First-principles data

- ZrAs [P6_3/mmc, hexagonal], starting model isostructural with NiAs: DFT-PBE density of states within about 0.2 eV of the Fermi level 0.605 states/eV per atom, mean Fermi velocity 4.164 10⁵ m/s, energy relative to the P63/mmc structure 68.52 meV/atom
- LaY3Si6N8O6 [Cm]: MACE-MPA-0 (machine-learned potential) (remark: without LO-TO splitting) highest zone-center phonon 1048 cm⁻¹
- HfZrSn2S8 [C2/m, monoclinic], uniaxially strained by +0.5% along [010]: DFT-r2SCAN hole mass (harmonic mean over directions) 0.754 m_e, energy relative to the unstrained cell 0.118 meV/atom, uniaxial stress, positive in tension 0.371 GPa
- W2Mo2S7Se [Cm]: PBE+D3(BJ) volume 17.7 Å³ per atom
- BiSbS3 [Cm, monoclinic]: r²SCAN+D3(BJ) (remark: doubtful: it includes the strain energy of another functional's geometry) formation energy -0.37 eV per atom
- CuInO2 [P4mm]: SevenNet-0 (machine-learned potential) formation energy -0.79 eV per atom
- Heusler LiAg2In [Fm-3m, cubic]: DFT-PBE elastic constant C44 37.41 GPa, Poisson's ratio (Hill average) 0.367
- Tl2MoO6 [P-31m, trigonal], lattice fixed to that of In2MoO6: HSE06@PBE calculated smallest direct gap 3.269 eV